Simulation summary

We ran OFR2 on Co₄Pt₃CuO₈ (space group R-3m) (remark: doubtful: it includes the strain energy of another functional's geometry) and found that its ΔE_mix vs. R-3m PtCoO₂ and R-3m CuCoO₂ is 9.478 meV per atom.